Computed values

At the r2SCAN molecular dynamics level, the O PKA in SiO2 (α-quartz structure, PKA coordinated by 2 Si, 180-atom supercell, T = 0 K, recoil direction ~3° from [10-10] and 28° from the direction to a bonded neighbor, impact parameter 0.8 Å to the Si atom 1.4 Å ahead, single trajectory at a PKA energy of 35.7 eV) shows a recoil atom kinetic energy after 313.4 fs of 0.13 eV. At the r2SCAN molecular dynamics level, the N PKA in BN (hexagonal BN structure, atom with 3 B neighbours, 192 atoms at 0 K, lattice from r2SCAN+rVV10, recoil direction [0 -1 1 0.32] (63° from a bond), passing 1.2 Å from the B atom 2.6 Å along the path, one run with a 24.8 eV recoil) shows a recoil atom kinetic energy after 27.12 fs of 1.34 eV, a recoil atom kinetic energy after 38.7 fs of 1.34 eV, a recoil atom kinetic energy after 58.19 fs of 0.97 eV, a recoil atom kinetic energy after 86.5 fs of 0.26 eV and a recoil atom kinetic energy after 129.66 fs of 0.12 eV.